Simulation summary

r2SCAN+U and HSE06 run on YFeTeO6 (P-31c) finished: highest polar longitudinal frequency = 742 cm-1
r2SCAN+U and HSE06 run on FeV₃(PO₄)₆ (R3) finished: highest polar longitudinal frequency = 1255 cm-1
r2SCAN and PBEsol+U run on Cr₄Se₃S₃ (R3) finished: highest polar longitudinal frequency = 354 cm-1
r2SCAN and HSE06 run on NaPr₂OsO₆ (P2₁/c) finished: highest polar longitudinal frequency = 685 cm-1
r²SCAN run on LiHC₂O₂ (P1̄) finished: highest polar longitudinal frequency = 3177 cm-1
r2SCAN+rVV10 and HSE06 run on copper dithiocyanate (P1̄) finished: highest polar longitudinal frequency = 2204 cm-1
r2SCAN and r2SCAN+rVV10 run on PdAu₂F₆ (P1̄) finished: highest polar longitudinal frequency = 616 cm-1
r2SCAN and r2SCAN+rVV10 run on BiInSe₃ (Cmc2₁) finished: highest polar longitudinal frequency = 203 cm-1